## Sn2HfTiO6 (P4/mmm)
DFT-PBEsol results
hole mass (harmonic mean over directions): 0.336 m_e

## SrBaTi2O6 (P4/mmm), biaxially strained by -2% in the (001) plane
r2SCAN+D3(BJ) results
hole mass (harmonic mean over directions): 1.169 m_e
energy relative to the unstrained cell: 12.50 meV/atom
mean in-plane stress, positive in tension: -8.537 GPa

## Al3B5N8 (Pmm2)
rev-vdW-DF2 results
remark: doubtful
hole mass (harmonic mean over directions): 1.100 m_e

## Y2ScInN4 (I4/mmm)
DFT-PBE results
hole mass (harmonic mean over directions): 0.263 m_e
shear modulus (Hill average): 110.3 GPa
Young's modulus (Hill average): 269.5 GPa
elastic constant C11: 291.1 GPa
elastic constant C12: 97.20 GPa

## Sn2GeSiO8 (I-4)
DFT-PBEsol results
remark: doubtful
hole mass (harmonic mean over directions): 6.570 m_e

## α-Sr3P2O8 (R-3m), -1% strain applied along the [11-20] axis
DFT (r2SCAN) results
hole mass (harmonic mean over directions): 2.074 m_e
energy relative to the unstrained cell: 0.598 meV/atom
uniaxial stress, positive in tension: -1.275 GPa

## 8H-ZnS
DFT-PBEsol results
hole mass (harmonic mean over directions): 0.387 m_e
experiment: ZnS (wurtzite, P63mc): hole mass = 0.6 m_e

## InGa2AlSe4 (P3m1), biaxially strained by +2% in the (0001) plane
PBE+D3(BJ) results
hole mass (harmonic mean over directions): 0.183 m_e
energy relative to the unstrained cell: 5.974 meV/atom
mean in-plane stress, positive in tension: 1.862 GPa

## Pb2HfZrO6 (P4/mmm), on the lattice of Pb2HfTiO6
DFT-PBE results
remark: doubtful
hole mass (harmonic mean over directions): 0.444 m_e

## NaAsF6 (R-3)
DFT (r2SCAN) results
remark: doubtful
hole mass (harmonic mean over directions): 5.372 m_e

## Mg4CdTe5 (R3m)
PBE+D3(BJ) results
hole mass (harmonic mean over directions): 0.397 m_e

## Sn3S2Se4, sheet, isotropic in-plane strain of -0.8%
DFT-PBEsol results
hole mass (harmonic mean over directions): 0.404 m_e
energy relative to the unstrained cell: 1.629 meV/atom
mean in-plane stress, positive in tension: -0.706 N/m